Calculated properties

monoclinic Zn₄BeSe₂Te₃ [Cm, No. 8] (at a pressure of 2 GPa) was studied in HSE06 hybrid DFT, where its atomic volume equals 24.3 Å³ per atom.
Cu2ZnSiS2Se2 [Fmm2] (-3% biaxial strain in the (001) plane) was studied in MACE-MPA-0 (machine-learned potential) (remark: without LO-TO splitting), where its maximum zone-center phonon frequency (no LO-TO splitting) equals 434 cm⁻¹.
rhombohedral Ga₇P₃As₃Sb [R3m, No. 160] was studied in MACE-MPA-0 (machine-learned potential), where its lowest q = 0 optical phonon frequency ν_opt (minus sign if imaginary) equals 33.00 cm⁻¹.
La4Ni3Ir [Pm] was studied in DFT (PBEsol), where its atomic volume equals 25.7 Å³ per atom.
Within DFT-LDA, trigonal Be₂CaAs₂ [P3̄m1, No. 164] is found to have an E_f of -0.67 eV atom⁻¹.
Within PBEsol on HSE06 bands with spin–orbit coupling, trigonal InLiAs [P3̄m1, No. 164] is found to have an isotropic average of the electron mobility at T = 300 K of 3105 cm²/Vs, an in-plane (basal) electron mobility at 300 K of 2615 cm²/Vs, a 300 K electron mobility along the crystallographic c-axis of 4083 cm²/Vs, a Tr(μ_h)/3 at T = 300 K of 488.3 cm²/Vs, a hole mobility perpendicular to the c axis at 300 K of 144.1 cm²/Vs and a hole mobility along the c axis at 300 K of 1177 cm²/Vs.
trigonal Ti₂HfC₃ [P3̄m1, No. 164] was studied in r2SCAN meta-GGA, where its N(E) within ~0.4 eV of E_F equals 0.126 states/eV per atom.
Within HISS, WRh3 [P63/mmc] is found to have a computed electronic band gap of 0.00 eV.
rhombohedral RhYH₆ [R3̄m, No. 166] was studied in DFT (PBEsol) (remark: without LO-TO splitting), where its maximum zone-center phonon frequency (no LO-TO splitting) equals 1999 cm⁻¹.
CaCuAsN [P4/nmm] was studied in r2SCAN meta-GGA, where its N(E) within ~0.2 eV of E_F equals 0.192 states/eV per atom.
Within DD-r2SCANH, KNbS2 [P63/mmc] is found to have a computed electronic band gap of 1.39 eV.
Within DFT (PBEsol), TaMo5 [P2/m] (-1% uniaxial strain along [100]) (remark: doubtful: it relaxed to a cell whose proportions differ from the given one's by over 8%; without LO-TO splitting) is found to have a maximum zone-center phonon frequency (no LO-TO splitting) of 271 cm⁻¹.
tetragonal PtVTi₂ [P4/mmm, No. 123] was studied in MACE-MPA-0 (machine-learned potential) (remark: without LO-TO splitting), where its maximum zone-center phonon frequency (no LO-TO splitting) equals 267 cm⁻¹.
tetragonal Ag₂Ba₂SeTeF₂ [P4mm, No. 99] was studied in PBEsol+D3(BJ), where its E_f equals -2.06 eV atom⁻¹.
monoclinic CdPb₄Te₂Se₃ [Cm, No. 8] was studied in DFT-LDA (remark: doubtful: it includes the strain energy of another functional's geometry), where its mixing enthalpy with respect to I4/m Pb₄CdTe₅ and I4/m Pb₄CdSe₅ equals 20.21 meV/atom.
cubic KCsSe [F4̄3m, No. 216] was studied in r2SCAN+D3(BJ), where its computed smallest valence-to-conduction band gap at the same k-point equals 2.701 eV.
Within DFT (PBEsol), Lu2O2Te [P-3m1] is found to have a lowest q = 0 optical phonon frequency ν_opt (minus sign if imaginary) of 98.60 cm⁻¹.
rhombohedral ordered Cd₀.₇₅Mg₀.₂₅Se [R3m, No. 160] was studied in HSE06 hybrid DFT, where its ρ equals 4.963 g/cm³, its ⟨d_NN⟩ equals 2.628 Å, its unit cell dimension a equals 4.313 Å, its cell length c equals 42.20 Å and its mean distance d_avg of the 4 nearest atoms from the Mg site equals 2.600 Å.
MoWV8 [P-1] was studied in HSE06 hybrid DFT, where its atomic volume equals 13.5 Å³ per atom.
Within HISS, cubic Al₄P₃N [Pm3̄m, No. 221] (remark: doubtful: the cell and its end members may not have kept one structure) is found to have a mixing enthalpy with respect to Fm3̄m AlN and Fm3̄m AlP of 450.0 meV/atom.
Within HSE06 hybrid DFT, rhombohedral ZrHf₂N₂ [R3̄m, No. 166] is found to have a computed electronic band gap of 0.00 eV.
Within HSE06 hybrid DFT, tetragonal MgK₂GeO₄ [I4̄, No. 82] is found to have a computed smallest valence-to-conduction band gap at the same k-point of 5.437 eV.
Y2Cu2Te [P-6m2] was studied in DFT (PBEsol), where its compression modulus equals 78 GPa.
Within DFT (PBEsol), rhombohedral NiIr₂Ba [R3m, No. 160] (remark: without LO-TO splitting) is found to have a maximum zone-center phonon frequency (no LO-TO splitting) of 241 cm⁻¹.
Within optB88-vdW, trigonal IrPbCsH₆ [P3m1, No. 156] is found to have a m_h* (harmonic average over directions) of 3.595 mₑ.
Within PET-MAD-S 1.6 (machine-learned potential), LaAuN [P4/nmm] is found to have an atomic volume of 18.2 Å³ per atom.
Within DFT (PBEsol), orthorhombic ordered Cs₀.₂Rb₀.₈Cl [Immm, No. 71] is found to have a Debye temperature from elastic constants of 163.4 K.
monoclinic CaN₂Cl₂ [C2/m, No. 12] was studied in MACE-MPA-0+D3(BJ) (machine-learned potential), where its E_f equals -1.63 eV atom⁻¹.
orthorhombic GaV₅ [Cmmm, No. 65] (cell parameters taken from V₅Si) was studied in r2SCAN meta-GGA (remark: without LO-TO splitting), where its maximum zone-center phonon frequency (no LO-TO splitting) equals 347 cm⁻¹.
Within DFT (PBEsol), MgGeZn2O4 [Pmm2] is found to have an E_f of -1.59 eV atom⁻¹.
tetragonal NiRh₂ZnC [P4/mmm, No. 123] was studied in MACE-MPA-0 (machine-learned potential), where its Hill shear modulus equals 75.72 GPa, its Hill Young's modulus E_H equals 201.3 GPa, its elastic stiffness coefficient c11 equals 348.0 GPa, its elastic stiffness coefficient c12 equals 141.0 GPa, its elastic stiffness coefficient c13 equals 118.5 GPa and its elastic stiffness coefficient c33 equals 318.7 GPa.
Pd5IrAg2 [P2/m] was studied in r2SCAN meta-GGA, where its N(E) within ~0.2 eV of E_F equals 1.159 states/eV per atom.